First-principles data

We ran MACE-MPA-0 (machine-learned potential) on a neutral Se vacancy (next to 2 Cu and 2 Pd) in PdCu2Se4 in Imma (28-atom cell, from the pure elements) and found that its formation energy E_f is 0.85 eV.
When substitutional Mo on the Ti site in Ti3AuH3 in Pm-3n (1 of 12 replaced) is calculated with r²SCAN, the DOS within ~0.4 eV of E_F is 0.517 states/eV per atom.
When MgCuP in P63mc is calculated with PET-MAD-S 1.6+D3(BJ) (machine-learned potential), the atomic volume is 14.4 A^3/atom.
When Ti5GeSi2 in Fmmm is calculated with r²SCAN-L, the DOS within ~0.4 eV of E_F is 1.035 states/eV per atom.
We ran PBEsol on a TiAuZn2(110) slab in F-43m (8.8 Å thick layer) and found that its work function φ is 4.62 eV.
We ran r²SCAN on Si substituting for Te in MgTe in F-43m (1 in 16) and found that its substitutional energy is 4.90 eV.
When ZrTi3Se12 in Cm is calculated with MACE-MPA-0 (machine-learned potential) (remark: doubtful: it includes the strain energy of another functional's geometry), the energy of mixing ΔE_mix (reference states: ZrSe3 and TiSe3, both in space group P21/m) is 6.882 meV per atom.
When neutral C in an interstitial position in Fe6Co in R-3m (28-atom host supercell) is calculated with PBEsol, the DOS within ~0.4 eV of E_F is 0.860 states/eV per atom, the spin polarisation near the Fermi level is 6.78 %, the total magnetic moment per cell is 60.97 μB and the highest spin magnetic moment among all atomic sites is 2.556 μB.
We ran PBEsol on a TiCrAs(10-10) slab in P-62m (11.4 Å thick layer) and found that its DOS within ~0.2 eV of E_F is 0.736 states/eV per atom, its spin polarisation near the Fermi level is -23.97 % and its highest spin magnetic moment among all atomic sites is 2.164 μB.
We ran HSE06 on a neutral O interstitial in CaSiF6 in R-3 (32-atom cell, from the pure elements) (remark: doubtful: it includes the strain energy of another functional's geometry) and found that its formation energy E_f is 2.72 eV.
When Sr2MgPd4Sb3 in P-4m2 is calculated with HISS (remark: doubtful: the cell is unstable against strain in DFT), the B_0 is 80 GPa.
When Cu2ZnSiS2Se2 in C2 is calculated with LDA, the calculated width of the largest electronic gap close to E_F is 0.731 eV and the calculated highest occupied to lowest unoccupied eigenvalue gap is 0.731 eV.
We ran HSE06 on substitutional Bi on the Te site (next to 2 Cu and 2 Zr) in Cu2ZrTe3 in C2/m (1 of 12 replaced) and found that its DOS within ~0.4 eV of E_F is 0.191 states/eV per atom.
When an Y2Pt3Cu(10-10) slab in P63/mmc (14.1 Å thick layer) is calculated with HISS, the work function φ is 3.39 eV.
When a BaPt4Si4(100) slab in I4/m (12.7 Å thick layer) is calculated with r²SCAN, the surface formation energy is 1.27 J m-2.
We ran rVV10 on I substituting for Se (site 4 of 4) in SnPtSe4 in P-3m1 (1 in 24) and found that its lattice parameter a is 3.891 Å, its cell length c is 22.68 Å, its average bond length at the dopant site (3 nearest neighbors) is 3.137 Å and its per-atom volume change ΔV/V_0 is 2.383 %.
We ran optPBE-vdW on Ca2MgCu3Sn4 in C222 and found that its DOS within ~0.4 eV of E_F is 0.372 states/eV per atom.
When a LaPdNiSb2(100) slab in P4/nmm (6.8 Å thick layer) is calculated with r²SCAN (remark: doubtful), the DOS within ~0.2 eV of E_F is 0.507 states/eV per atom.
We ran PBEsol on Rb4KF5 in I4/mmm and found that its calculated minimum vertical band gap is 5.737 eV.
When a neutral Hf vacancy defect in HfWSi in Pnma (supercell size: 24 atoms, reference: pure elements) is calculated with r²SCAN, the formation energy E_f is 4.01 eV.
We ran r²SCAN on Al3GaAs3Sb in Cm and found that its atomic volume is 24.4 A^3/atom.
We ran HSE06 on a MgLaNi2Si2(11-20) slab in P-3m1 (4.1 Å thick layer) (remark: doubtful: it includes the strain energy of another functional's geometry) and found that its surface formation energy is 1.27 J m-2.
We ran HISS+SOC on a CsAcS2(11-20) slab in R3m (8.8 Å thick layer) and found that its calculated E_gap is 3.54 eV.
We ran PET-OMAD-S (machine-learned potential) on Rb substituting for K in K3Ir2O6 in R-3 (1 in 12) and found that its substitutional energy is 0.13 eV.